Computed values

DFT (r2SCAN) gives Rh2RuIrSe8 (space group P2/m) a number of electrons in occupied 4p states per Se atom of 4.2 and a Se 4p-band center vs. EF (occupied states) of -4.83 eV. r²SCAN+rVV10 predicts that Cr2S2BrCl (space group Pmm2) has an unsigned quadrupole coupling constant (QCC) of Cl of 19.7 MHz and a maximum chlorine nuclear quadrupole resonance (NQR) frequency of 10.1 MHz. DFT (r2SCAN) predicts that intermetallic Zr4AuIn3 (space group P4/mmm) has a shear modulus of elasticity of 52.8 GPa, a Young's modulus of 136 GPa, a ν of 0.29, a crystallographic density Dx of 8.83 g/cc, a bulk modulus of 108 GPa and a universal anisotropic index of 0.76. r²SCAN+rVV10 predicts that potassium yttrium sulfide (KYS2) (space group R-3m) has an average Bader volume per K atom of 20.6 Å3, an average Bader volume per Y atom of 14.5 Å3 and an average Bader volume per S atom of 33.4 Å3.